{"compound": "AlN(0001) with co-adsorbed H on surrounding sites", "system": "reaction C2H5* → C2H5(g) (desorption of a radical) at a surface Al atom, θ(H) = 3/4, H adsorbed on a neighbouring Al atom, in-plane cell area 1.00 nm²", "method": "r²SCAN+rVV10", "length of the Al-C bond before it breaks [Å]": 1.99}